First-principles data

Formula & Symmetry & Case & Method & Calculated direct band gap [eV] \\
\hline
MgLu$_{2}$GeO$_{6}$ & R3 & (0001) in-plane biaxial strain of -2.4% & r2SCAN+SOC & 5.112 \\